DFT results

crystal, system, functional, remark, result
amorphous TiO2 with 4.1 OH per nm², "tricarbonyl(trimethylenemethane)ruthenium adsorbed on a full inhibitor layer of aniline (bound by aniline + OH* → C6H6N* + H2O; 2.7 per nm²), less one molecule per cell,, 1.46 nm² cell", transition-state theory on r2SCAN+rVV10, not checked against measurements; one patch of a glass that a learned potential made; with estimated vibrations, Arrhenius activation energy of molecular desorption (250 °C) 0.66 eV; log10 of the prefactor of molecular desorption in s⁻¹ (250 °C) 17.6; log10 of the rate constant of molecular desorption in s⁻¹ (150 °C) 9.7; log10 of the rate constant of molecular desorption in s⁻¹ (250 °C) 11.2; log10 of the rate constant of molecular desorption in s⁻¹ (350 °C) 12.2
Si substituting for Ti at the metastable form of the coincidence interface of C54 TiSi2(001) with N-terminated wurtzite AlN(000-1), "one antisite atom per 0.79 nm², matched at 4:9 surface cells, rotated by 0.1°, AlN strained by 2.5% and 1.9%, with a the shortest axis and c the longest", DFT (r2SCAN), "this method missed its lab check; an idealized interface, with no sites tried inside the AlN; the clean interface may be only metastable; the conductor would break within itself first", Rice-Wang change in the work of separation per antisite atom (negative if embrittling) (antisite atom on the TiSi2 fracture surface) -0.41 eV; change in the work of separation per area (antisite atom on the TiSi2 fracture surface) -0.08 J/m²
cleavage of CH2CHC* into CH2* and CHC* on PtSi(011) terminated by Si (axis convention b < a < c), -, harmonic transition-state theory on rev-vdW-DF2, this method missed its lab check on barriers, "log10 of the forward rate constant in s⁻¹ (200 °C) -1.4; log10 of the forward rate constant in s⁻¹ (300 °C) 1.4; log10 of the forward rate constant in s⁻¹ (400 °C) 3.4; log10 of the backward rate constant in s⁻¹ (300 °C, per site at unit coverages) 5.9"
bare (0001) face of alpha-phase Al2O3, "reaction Al(CF3COO)2* + CF3COOH(g) → Al(CF3COO)3* + H* (on O) at a top Al atom (originally bonded to 3 O), 1.37 nm² surface cell", ωB97M-V//r2SCAN+rVV10, not checked against measurements; a state may be metastable, reaction energy of the ligand's uptake -2.41 eV
Al(CH3)Cl2(a) → Al(CH3)Cl(a) + Cl(a) on the Mo(111) facet, -, harmonic transition-state theory on RPBE//rev-vdW-DF2, -, "log10 of the forward rate constant in s⁻¹ (200 °C) 8.6; log10 of the forward rate constant in s⁻¹ (300 °C) 9.3; log10 of the forward rate constant in s⁻¹ (400 °C) 9.7; log10 of the backward rate constant in s⁻¹ (300 °C, per site at unit coverages) 8.0; log10 of the reaction probability per collision from the gas (300 °C) 0.0"
the aqueous cleavage of the Si-O bond of SiH(OSiH3)2-OSiH3 (a cluster model of hydrogen silsesquioxane) by HF, "3 further explicit waters, etchant at 1 mol/L, associative path", ωB97M-V/C-PCM//B3LYP-D4, "this method missed its lab check; in ωB97M-V/SMD it lies below a neighboring minimum, so is no barrier from that side", "Gibbs energy of the second transition state relative to the separated reactants (H transfer, 25 °C) 52.7 kJ/mol"
perovskite SrTiO3 with 2 Nd for Sr and 1 Sr vacancy in 4 formula units, "lowest arrangement found, stress-free, space group Cm", HSE06 on r2SCAN+rVV10 geometries, not checked against measurements; 4f levels left out, calculated band gap 3.77 eV
amorphous Ta2O5 film surface with an areal OH density of 4.7/nm², "reaction MoCl5 → MoCl4* + Cl* at a full inhibitor layer of (dimethylamino)trimethylsilane (bound by SiMe3(NMe2) + H* → SiC3H9* + C2H7N; 3.9 per nm²), 1.27 nm² surface unit cell, gas-phase pressure of 10 Pa", transition-state theory on optB88-vdW//r2SCAN+rVV10, "not checked against measurements; from a constrained structure, not a true saddle; includes a rearrangement of the surface; one patch of a glass that a learned potential made; the slab has a lower form; with estimated vibrations", log10 of the rate constant of the reaction from the adsorbed state in s⁻¹ (400 °C) -12.3
4H-polytype SiC(0001) otherwise covered by H, "reaction NH2* → NH* + H* (decomposition of an adsorbed fragment; the group's H moves to a surface Si atom that is two bonds from its site) at two neighbouring top atoms (Si-NH2 and bare Si), 0.98 nm² surface cell", transition-state theory on ωB97M-V//r2SCAN+rVV10, r2SCAN+rVV10 missed its lab check on barriers, log10 of the rate constant of crossing the barrier in s⁻¹ (1100 °C) 6.2; log10 of the rate constant of crossing the barrier in s⁻¹ (1350 °C) 7.2; log10 of the rate constant of crossing the barrier in s⁻¹ (1600 °C) 7.9
dipolar dissociation (DD) channel e⁻ + SiH2F → F⁻ + [SiH2]⁺ + e⁻ (gas phase), -, r2SCAN-D4//ωB97X-D3(BJ), not checked against measurements, thermochemical threshold energy at 0 K 11.26 eV
a 2-atom In cluster on Cu(100), "lowest form found, unreacted with the surface", r2SCAN+rVV10, this method missed its lab check, binding energy per atom against isolated adatoms (positive if bound) 0.02 eV; energy to detach one atom as an isolated adatom 0.03 eV; binding energy per atom against free atoms (positive if bound) 3.14 eV
an N dangling bond (backed by two Si) near the interface of Si3N4 on the polar faces of Al0.25Ga0.75N, "2.4 Å into the amorphous Si3N4 from interface 2, the N face, (000-1), of Al0.25Ga0.75N against Si3N4, total charge 0, reaction: N• + H2 → N-H + H", RPBE, one path at one site in one model; an end point may not be fully relaxed; not checked against measurements, energy of the initial state relative to the neutral dangling bond alone and H2 in the gas 0.77 eV; energy of the transition state relative to the neutral dangling bond alone and H2 in the gas 1.65 eV; reaction energy from separated reactants to separated products 0.73 eV
amorphous InGaZnO4 (cooled at 3 K/ps), "O atom (of a hydroxyl; neighbours Zn at 1.97 Å (which has 4 O), Zn at 1.99 Å (5 O); H at 0.972 Å; 0.97 Å from the defect) at interstitial H (charge +1; as a hydroxyl; nearest metals Zn at 2.4 Å, Zn at 2.5 Å, In at 2.7 Å, Ga at 2.7 Å and Zn at 2.8 Å), 1 eV broadening, energy scale calibrated to ZnO's measured peak", r2SCAN with a full core hole, not checked against measurements; a learned potential made the glass; includes a lasting rearrangement of the glass, peak cross-section of the O K-edge absorption (1st of 3 peaks) 1.43 Mb; peak cross-section of the O K-edge absorption (2nd of 3 peaks) 0.58 Mb; peak cross-section of the O K-edge absorption (3rd of 3 peaks) 0.50 Mb
alpha-gallium nitride, "B atom occupying a Ga lattice site next to an As atom occupying a N lattice site, charge 0, atom: Ga with 3 N at 1.93 to 1.94 Å and 1 As at 2.28 Å, 2.3 Å from the defect", PBEsol ΔSCF on r2SCAN geometries, "such values missed their lab check, which had only other elements", core-level Ga 2p binding-energy shift (relative to the perfect crystal) -0.18 eV
α-cristobalite SiO2(101) with 4.9 single silanols per nm², "C atom (in C3H7Cl2HfO; bonded to H, O and 2 C) of the adsorbed product of the step O-HfCl3* + iPrOH → O-HfCl2(OiPr)* + HCl (earlier: HfCl4 binds at O-H and loses Cl as HCl), coverage 0.61 per nm²", r2SCAN on r2SCAN+rVV10 geometries, the product may have lower forms, "Bader charge of C (ground state) 0.53 e; Bader charge of C (with the core hole, counting its charge) -0.54 e; adsorbate's gain of Bader electrons with the core hole (which overstates the charge transfer) 0.09"
"Mg-substituted R3m InGaZnO4 (Zn-site fraction 6.25%, dopant density 7.7×10²⁰ cm⁻³)", "neutral impurities arranged periodically in a crystal with distinct Ga and Zn layers, at the pure host's r2SCAN lattice constants", DFT (r2SCAN), not checked against measurements, mean linear lattice strain if the cell were freed -0.013 %; lattice strain along c if the cell were freed -0.123 %; lattice strain perpendicular to c if the cell were freed 0.041 %; linear lattice strain per dopant density -0.17 Å³; calculated change in the band gap from the dopants' lattice strain alone 0.004 eV